DFT results

CoCrO3 in R-3 was studied in PBE, where its highest magnetic moment on any atom equals 2.10 μ_B, its μ_0M_s equals 0.00 T and its lowest energy among non-FM spin configurations, referenced to FM equals -119.6 meV per magnetic atom.
In the lab, Cs2Cd3Te4 (phase not stated) shows a density of 5.54 g/cm³. Cs2Cd3Te4 in Ibam was studied in r2SCAN+rVV10, where its mass density equals 5.42 g/cc, its energy relative to competing phases equals -35 meV atom⁻¹ and its atomization energy per atom equals 2.60 eV atom⁻¹.
YZrCo4Sn2 in P4/mmm was studied in r²SCAN, where its highest magnetic moment on any atom equals 1.38 μ_B, its μ_0M_s equals 0.00 T, its abs((N_↑ − N_↓)/(N_↑ + N_↓)) at EF equals 0.0 % and its lowest energy among non-FM spin configurations, referenced to FM equals -59 meV per magnetic atom.
Experimentally, TeO3 (R-3c) has a formation enthalpy of -352 kJ/mol. Within r²SCAN, beta-tellurium(VI) oxide is found to have an enthalpy of formation of -0.93 eV atom⁻¹.